Calculations on tetragonal Mg₅TlGa₂ (I4/mcm, #140) with PBEsol, at 300 K with vibrations yield a finite-temperature volume V at 300 K (DFT-PBEsol, vibrations included) of 21.66 Å^3/atom.